Calculated properties

optB88-vdW//rev-vdW-DF2 predicts that the reaction Rh(acac)3(g) + 9/2 N2H4(g) → Rh(s) + 9 HCN(g) + 6 CO(g) + 15 H2(g) (acac: acetylacetonate) (remark: this method missed its lab check, putting depositions too far uphill) has a reaction energy (electronic) of 19.06 eV, a Gibbs free energy of reaction at 200 °C and 1 bar partial pressure of each gas of -1.87 eV, a Gibbs free energy of reaction at 300 °C and 1 bar partial pressure of each gas of -5.34 eV and a Gibbs free energy of reaction at 400 °C and 1 bar partial pressure of each gas of -8.83 eV.

r2SCAN+rVV10//rev-vdW-DF2 predicts that the reaction 1/3 Ru(s) + Zn(C2H5)2(g) → 1/3 RuZn3(s) + 3/2 C(s) + 5/2 CH4(g) (remark: this method missed its lab check, putting depositions too far uphill) has a reaction energy (electronic) of -2.72 eV, a Gibbs free energy of reaction at 200 °C and 1 bar partial pressure of each gas of -3.47 eV, a Gibbs free energy of reaction at 300 °C and 1 bar partial pressure of each gas of -3.61 eV and a Gibbs free energy of reaction at 400 °C and 1 bar partial pressure of each gas of -3.74 eV.

optB88-vdW//rev-vdW-DF2 gives the reaction RuH2(PF3)4(g) + 4 N2O(g) → Ru(s) + 4 POF3(g) + H2(g) + 4 N2(g) (remark: this method missed its lab check, putting depositions too far uphill) a reaction energy (electronic) of -10.40 eV, a Gibbs free energy of reaction at 200 °C and 1 bar partial pressure of each gas of -13.22 eV, a Gibbs free energy of reaction at 300 °C and 1 bar partial pressure of each gas of -13.75 eV and a Gibbs free energy of reaction at 400 °C and 1 bar partial pressure of each gas of -14.28 eV.

r2SCAN+rVV10//rev-vdW-DF2 predicts that the reaction 5/3 AlH3(N(CH3)3)(g) + MoCl5(g) → Mo(s) + 5/3 AlCl3(g) + 5/3 N(CH3)3(g) + 5/2 H2(g) (remark: this method missed its lab check, putting depositions too far uphill) has a reaction energy (electronic) of -4.38 eV, a Gibbs free energy of reaction at 200 °C and 1 bar partial pressure of each gas of -6.35 eV, a Gibbs free energy of reaction at 300 °C and 1 bar partial pressure of each gas of -6.73 eV and a Gibbs free energy of reaction at 400 °C and 1 bar partial pressure of each gas of -7.12 eV.